First-principles data

compound, symmetry, system, method, result
intermetallic Ru2Al3, I4/mmm, -, LDA (VWN)+SOC, calculated electronic band gap 0.00 eV
ordered AlSb0.4P0.2As0.4, Cm, -, DFT (PBEsol), electron effective mass 0.33 m_e
Cd3Zn2Se4Te, Cm, "(010) surface, 6.5 Å film", SCAN, calculated electronic band gap 1.86 eV
ordered Sn0.5Si0.25Ge0.25O2, P1, -, DFT (PBEsol), average distance d_avg from Ge to the 4 nearest atoms 1.748 Å
intermetallic AuInSn, Amm2, -, DFT (PBEsol), mean density of states in a window of roughly ±0.4 eV centred on E_F 0.379 states/eV per atom
zirconium oxide ZrO2, Ccce, "F substitutional on O (F_O), -3.6% (110) epitaxial strain, dopant fraction 1/16", SevenNet-0 (machine-learned potential), substitution energy 0.65 eV
β-Ge3N4, P63/m, -, PBE0@PBE, calculated minimum direct band gap 4.612 eV
hafnium cobalt silicide HfCoSi, F-43m, "(110) face, 10.2 Å slab", r2SCAN+rVV10, mean density of states in a window of roughly ±0.2 eV centred on E_F 0.726 states/eV per atom; spin polarisation of the electronic states near the Fermi level -23.79 %; maximum site-projected spin moment 0.647 Bohr magnetons